First-principles data

Formula, Symmetry, Method, Remark, Result
C6H5O3PSn, Cc, r2SCAN+rVV10, -, average QTAIM atomic volume of Sn 25.5 Å^3; average QTAIM atomic volume of H 6.5 Å^3; average QTAIM atomic volume of C 11.5 Å^3; average QTAIM atomic volume of P 3.4 Å^3; average QTAIM atomic volume of O 16.6 Å^3
Y4IrTeSe2, "P2/m, no. 10", r2SCAN+rVV10, "metallic, and in good metals electrons carry most of the heat", Pugh's ratio B/G 1.83; longitudinal elastic wave velocity (v_l) 4.21 km/s; transverse speed of sound 2.36 km/s; average sound velocity 2.63 km/s; Debye temperature θ_D 266 K; minimum lattice thermal conductivity κ_min 0.57 W/(m K)